Simulation summary

Ge2SiS6 [Ibam] | r2SCAN + spin-orbit coupling | S_undoped(900 K): -430 uV/K
FeBO3 [Pnma], 600 K | r2SCAN+U | lattice thermal conductivity: 5.5 W/(m K) | lattice thermal conductivity κ_pure of isotopically pure material: 5.6 W/(m K) | κL at 100 nm grain size: 4.5 W/(m K) | lattice heat diffusivity: 1.4 mm²/s | isochoric heat capacity Cv: 3.79 MJ/(m³ K) | anharmonic phonon linewidth as a percentage of phonon frequency (weighted by heat capacity): 3.1